Simulation summary

According to DFT-r2SCAN, N_O defect near the interface between amorphous SiO2 and the amorphous InGaZnO4 beneath it (z = 0.3 Å into a-SiO2 (z = 0 at interface 1), bonding neighbors: 1 In, 1 Si, 1 Zn) (remark: one site in one model; a metastable level in HSE06; includes a wider rearrangement of the stack; the same calculation in HSE06 missed its lab check) has a transition level above valence band of amorphous InGaZnO4 (+1/0) of 1.02 eV.